First-principles data

optB88-vdW on rev-vdW-DF2 geometries run on pristine Au(111), ordered monolayer of the carboxylic acid C7H6O2 (R-COOH → RCOO* + ½ H2, R = phenyl) (remark: not checked against measurements; without the herringbone reconstruction; a small difference, which magnifies errors) finished: reaction energy per added molecule (on going from 3.43 to 3.92 per nm², negative if favourable) = -1.0 eV, reaction energy per added molecule (on going from 3.92 to 4.58 per nm², negative if favourable) = -1.2 eV